Computed values

crystal & space group & case & functional & remark & compression modulus [GPa] \\
\hline
magnesium manganese oxide Mg$_{3}$MnO$_{4}$ & Pmmm & - & DFT (PBEsol) & - & 162 \\
intermetallic Cd$_{3}$LaZr$_{2}$ & P4/mmm & - & SevenNet-l3i5 (machine-learned potential) & doubtful: it relaxed to a cell whose proportions differ from the given one's by over 8% & 69 \\
MnFe5Pt2 & I4/mmm & - & PET-OMat-S (machine-learned potential) & - & 117 \\
lanthanum aluminum oxide La$_{4}$Al$_{2}$O & I4/mmm & same cell size and shape as La$_{4}$In$_{2}$O & DFT (PBEsol) & - & 47 \\
intermetallic Sc$_{4}$PtAg$_{2}$Ga & R$\bar{3}$m & - & PET-OMat-S (machine-learned potential) & - & 91 \\
intermetallic GdScSn & I4/mmm & - & PET-OMat-S (machine-learned potential) & - & 54 \\
HgCd$_{2}$SSe$_{2}$ & Cm & - & DFT-LDA & - & 59 \\
TeO3 & R-3c & - & DFT (PBEsol) & - & 99 \\
Cu$_{2}$N$_{2}$C$_{2}$SO & Pm & - & SevenNet-l3i5+D3(BJ) (machine-learned potential) & doubtful: it relaxed to a cell whose proportions differ from the given one's by over 8% & 17 \\
intermetallic RuFeCoGa & P$\bar{4}$2m & - & DFT (PBEsol) & - & 226 \\
titanium iridium nickel boride Ti$_{2}$Ir$_{4}$Ni$_{2}$B & I4/mmm & - & DFT (PBEsol) & - & 276 \\
cesium aluminum selenide CsAlSe$_{2}$ & C2/c & same cell size and shape as CsGaSe$_{2}$ & DFT (PBEsol) & - & 14 \\